| Formula | Symmetry | System | observed | Method | Remark | Result |
|---|---|---|---|---|---|---|
| Ga2AlSb3 | Imm2 | (100) surface, 8.8 Å film | - | DFT (PBE) | - | ionization energy 4.64 eV |
| CoPtSi4 | P4/mmm | - | - | DFT-LDA | - | density of states within about 0.2 eV of the Fermi level 0.207 states/eV per atom |
| AuTlI4 | P21/c | sheet, 1L | - | TPSS | - | ionization energy 6.01 eV |
| rhombohedral GeSe | R3m | (11-20) surface, 7.8 Å film | - | DFT (PBE) | doubtful: it includes the strain energy of another functional's geometry | surface energy 0.29 J/m2 |
| ordered Sn0.5Ge1.5SiN4 | Pm | - | - | HSE06@PBE | - | calculated widest gap near the Fermi level 3.592 eV; calculated gap between filled and empty levels 3.592 eV |
| Mg3As2 | C2/m | - | Mg3As2 (cubic, Ia-3): band gap 2.6 eV | HSE06 hybrid DFT | - | calculated band gap 1.50 eV |
| orthorhombic NaO4Cl | Cmcm | (001) surface, 10.7 Å film | - | DFT (PBEsol) | - | electron affinity 2.08 eV |
| InGaAs2 | P3m1 | neutral In-on-Ga antisite, 36-atom cell, from the pure elements | - | DFT (PBEsol) | - | formation energy 0.14 eV |
| CdO | F-43m | - | CdO (halite, Fm-3m): bulk modulus 148 GPa (static compression) | WC | - | bulk modulus 112 GPa |
| HfNbS4 | P2/m | sheet, 1 layer | - | PBE+D3(BJ) | - | formation energy -1.27 eV/atom |
| ordered Hf0.5Zr0.5O2 | P21/m | - | - | HSE06 hybrid DFT | - | calculated band gap 5.93 eV |
| AlBN2 | R3m | (11-20) face, thickness t = 4.3 Å | - | DFT (PBE) | - | mean distance to the nearest neighbour 1.610 Å; distance between the film's outermost nuclei 3.254 Å; shortest distance between two atoms 1.437 Å |
| ScGe2SbTe5 | P3m1 | - | - | DFT-LDA | doubtful: it includes the strain energy of another functional's geometry | formation energy -0.39 eV/atom |
| ordered In0.5Ga0.25Al0.25Sb0.25As0.75 | Cm | - | - | PET-OMAD-S (machine-learned potential) | - | bulk modulus 54 GPa |
| Sc2Se2Te | R3m | - | - | rev-vdW-DF2 | - | volume 25.5 Å³/atom |
| AsPTe3 | - | sheet | - | DFT (PBE) | - | electron affinity 4.12 eV |